r²SCAN with HSE06 band edges gives a missing Cu atom in monoclinic AgCuO2 in C2/m, No. 12 (chemical potentials set by the host's decomposition products) a defect formation energy at mid-gap of 3.19 eV.
r²SCAN+rVV10 with HSE06 band edges predicts that Te-site Sb in tetragonal BaPdTe in I41md, No. 109 (under the most favorable growth conditions for the defect) (remark: further charges may be stable) has a defect formation energy at mid-gap of 1.01 eV.
r²SCAN with HSE06 band edges predicts that Si-site Al in monoclinic silicon(IV) oxide (SiO2) in Cc, No. 9 (4a site at x = 0, y = 0.13, z = 0, growth conditions giving the lowest defect formation energy) (remark: further charges may be stable) has a defect formation energy at mid-gap of 0.63 eV.
r²SCAN+rVV10 with HSE06 band edges gives O on Te's site in CaTe2 in Pa-3 (in the growth that favours it most) a defect formation energy at mid-gap of 1.56 eV.
r²SCAN with HSE06 band edges predicts that interstitial Cu in β-PtO2 in Pnnm (in equilibrium with the phases into which the crystal would decompose) has a defect formation energy at mid-gap of 3.41 eV.
r²SCAN with HSE06 band edges predicts that N-site C in orthorhombic Ca3N3V in Cmcm, No. 63 (Wyckoff position 8g (0.19, 0.62, 0.25), chemical potential limit giving the lowest defect formation energy) has a defect formation energy at mid-gap of 1.20 eV.
r²SCAN with HSE06 band edges predicts that O-site F in Ruddlesden-Popper Al2La2O7Sr in I4/mmm, No. 139 (Wyckoff position 2b at (0, 0, 0.5), most favourable chemical potential limit for the defect) (remark: further charges may be stable) has a defect formation energy at mid-gap of -1.09 eV.
r²SCAN+rVV10 with HSE06 band edges gives an interstitial H atom in 2H-tungsten(IV) sulfide (under the most favorable growth conditions for the defect) a defect formation energy at mid-gap of 2.38 eV.
r²SCAN with HSE06 band edges predicts that O-site N in orthorhombic AlO6Y3 in Cmc21, No. 36 (4a site at x = 0, y = 0.45, z = 0.71, growth conditions giving the lowest defect formation energy) has a defect formation energy at mid-gap of 1.28 eV.
r²SCAN with HSE06 band edges gives Sn-site In in orthorhombic Ba2Sn in Pnma, No. 62 (under the most favorable growth conditions for the defect) a defect formation energy at mid-gap of 0.21 eV.
r²SCAN with HSE06 band edges gives O-site N in tetragonal scandium tellurate (Sc2TeO6) in P42/mnm, No. 136 (8j position, fractional coordinates 0.31, 0.31, 0.35, at the defect's most favourable allowed chemical potentials) a defect formation energy at mid-gap of 4.49 eV.
r²SCAN+rVV10 with HSE06 band edges predicts that Ca-site Li in orthorhombic AsBaCaMgP in Cmc21, No. 36 (under the most favorable growth conditions for the defect) has a defect formation energy at mid-gap of 0.67 eV.